* NiAl (nickel monoaluminide) [Pm3̄m], one S atom captured by the Al monovacancy, S coordination: 8 Ni + 6 Al, vacancy E_f included, S ref.: H₂S with H₂ evolved, Al ref.: pure element: RPBE on rescaled r2SCAN geometries (remark: not checked against measurements) E_sol (no ZPE) 2.85 eV, solution energy E_sol with r²SCAN ZPE 2.73 eV